formula, symmetry, system, method, remark, result
Ca₂N₃P, "Cmce, no. 64", -, DFT (r2SCAN), -, electronic permittivity 4.77; ionic permittivity 10.6; refractive index 2.18; birefringence 0.058; reflectance below the gap 0.138; electronic polarisability 10.0 Å³ per formula unit
Th3P4-type N₄Zr₃, -, -, DFT (r2SCAN), without LO-TO splitting, top optical phonon 676 cm⁻¹
Ag₃P₆Si₃Sn₂, "I4̄3m, no. 217", hole transport, HSE06 with spin–orbit coupling, -, Seebeck coefficient at 300 K (doping 1e+18 per cm³) 648 μV/K; Seebeck coefficient at 300 K (doping 1e+19 per cm³) 449 μV/K; Seebeck coefficient at 300 K (doping 1e+20 per cm³) 249 μV/K; Seebeck coefficient at 300 K (doping 1e+21 per cm³) 44 μV/K
Hf₅Te₄, "I4/m, no. 87", calculated at 300 K, DFT (r2SCAN), "metallic, and in good metals electrons carry most of the heat; the lattice part leaves out scattering by electrons, so may be too high", electronic thermal conductivity by Wiedemann Franz at 300 K (PBEsol) 12 W/(m K); lattice thermal conductivity 3.5 W/(m K); isotopically pure lattice thermal conductivity 3.6 W/(m K); lattice thermal conductivity in 100 nm grains 2.4 W/(m K); lattice thermal diffusivity 2.1 mm²/s; isochoric heat capacity 1.66 MJ/(m³ K); heat capacity weighted anharmonic linewidth percent of frequency 0.84